Computed values

Compound; Case; Theory; Remark; ⁶⁷Zn NMR quadrupolar coupling parameter C_Q [MHz]; Quadrupole asymmetry parameter η
gallium zinc oxide (amorphous, 1 Ga per 5 Zn); "Zn atom (bonded to 4 O; 2.58 Å from the defect) at interstitial H (charge -1; as a hydroxyl; nearest metals Zn at 2.3 Å, Zn at 2.3 Å, Ga at 2.4 Å, Zn at 2.4 Å and Zn at 2.6 Å)"; r2SCAN meta-GGA; "such values missed their lab check; a learned potential made the glass; it may ionize in a larger cell; metals trap two of the electrons, and in HSE06 such forms are almost never as stable as charge +1"; 27.0; 0.32